* Si_Mo substitutional defect at the (112) symmetric [1-10]-tilt grain boundary in C11b MoSi2, antisite atoms at a planar density of 1 per 0.82 nm²: r²SCAN (remark: not checked against measurements; the antisite atom relaxes over 1 Å off that site) lowest segregation energy, referenced to a substitutional site in bulk MoSi2 (negative values favour segregation) -2.81 eV